DFT results

Calculations on the etch step (*O)(*Si)(*SiH)SiF + HF(g) → (*O)(*Si)SiF2 + *SiH2 (HF breaking the Si-Si dimer bond; O inserted in one of its back bonds) on Si(100) 2×1 with both atoms of every dimer bearing one H (1.18 nm² cell) with transition-state theory on ωB97M-V//r2SCAN+rVV10 (remark: r2SCAN+rVV10 missed its lab check on barriers) yield a log10 of the rate of crossing the barrier in s⁻¹ (from the gas at 1 Torr, per free site, 25 °C) of -18.1, a log10 of the rate of crossing the barrier in s⁻¹ (from the gas at 1 Torr, per free site, 250 °C) of -9.0, a log10 of the rate of crossing the barrier in s⁻¹ (from the gas at 1 Torr, per free site, 600 °C) of -4.0, a log10 of the rate constant of crossing the barrier in s⁻¹ (from the adsorbed state, 25 °C) of -14.2, a log10 of the rate constant of crossing the barrier in s⁻¹ (from the adsorbed state, 250 °C) of -2.9 and a log10 of the rate constant of crossing the barrier in s⁻¹ (from the adsorbed state, 600 °C) of 3.2.
Calculations on the reaction SiH4(g) → SiH3* + H* (dissociative adsorption) at the two atoms of one dimer (bare Si and bare Si) on clean Si0.5Ge0.5(001)-(2×1) strained to Si (−2.0%) (2.36 nm² cell) with transition-state theory on HSE06-D3(BJ)//r2SCAN+rVV10 (remark: r2SCAN+rVV10 missed its lab check on barriers; one random arrangement of the alloy) yield a log10 of the rate of crossing the barrier in s⁻¹ (from the gas at 1 Torr, per free site, 400 °C) of 3.4, a log10 of the rate of crossing the barrier in s⁻¹ (from the gas at 1 Torr, per free site, 600 °C) of 3.4, a log10 of the rate of crossing the barrier in s⁻¹ (from the gas at 1 Torr, per free site, 800 °C) of 3.4, a log10 of the rate of crossing the barrier in s⁻¹ (from the gas at 1 Torr, per free site, 1000 °C) of 3.4, a log10 of the rate constant of crossing the barrier in s⁻¹ (from the adsorbed state, 400 °C) of 8.7 and a log10 of the rate constant of crossing the barrier in s⁻¹ (from the adsorbed state, 600 °C) of 9.6.
Calculations on the reaction O-Si(nPr)(OMe)2* + H2O → O-Si(nPr)(OH)(OMe)* + MeOH (co-reactant's ligand exchange; following O-H* + Si(nPr)(OMe)3 → O-Si(nPr)(OMe)2* + MeOH; the grafted Si is bonded to one O of the surface) on amorphous SiO2 with 4.1×10¹⁴ OH/cm² (1.45 nm² cell) with transition-state theory on ωB97M-V//r2SCAN+rVV10 (remark: r2SCAN+rVV10 missed its lab check on barriers; one patch of a glass that a learned potential made) yield a log10 of the rate of crossing the barrier in s⁻¹ (from the gas at 1 Torr, per free site, 100 °C) of -8.8, a log10 of the rate of crossing the barrier in s⁻¹ (from the gas at 1 Torr, per free site, 200 °C) of -6.7, a log10 of the rate of crossing the barrier in s⁻¹ (from the gas at 1 Torr, per free site, 300 °C) of -5.4, a log10 of the rate of crossing the barrier in s⁻¹ (from the gas at 1 Torr, per free site, 400 °C) of -4.4, a log10 of the rate constant of crossing the barrier in s⁻¹ (from the adsorbed state, 100 °C) of -1.7 and a log10 of the rate constant of crossing the barrier in s⁻¹ (from the adsorbed state, 200 °C) of 1.1.
With transition-state theory on r2SCAN+rVV10, we obtain for the reaction Si2H6(g) + H* → SiH3* + SiH4(g) (exchange with a surface group; the two bonds swap partners) at a surface Ge atom on H-terminated Ge(001)-(2×1) (2.56 nm² cell) (remark: not checked against measurements) a log10 of the rate of crossing the barrier in s⁻¹ (from the gas at 1 Torr, per free site, 300 °C) of -13.8, a log10 of the rate of crossing the barrier in s⁻¹ (from the gas at 1 Torr, per free site, 400 °C) of -11.3, a log10 of the rate of crossing the barrier in s⁻¹ (from the gas at 1 Torr, per free site, 500 °C) of -9.4, a log10 of the rate constant of crossing the barrier in s⁻¹ (from the adsorbed state, 300 °C) of -6.0, a log10 of the rate constant of crossing the barrier in s⁻¹ (from the adsorbed state, 400 °C) of -3.2 and a log10 of the rate constant of crossing the barrier in s⁻¹ (from the adsorbed state, 500 °C) of -1.0.